r2SCAN+rVV10 run on NaRuIF5 [P-1] finished: ΔHf = -2.01 eV per atom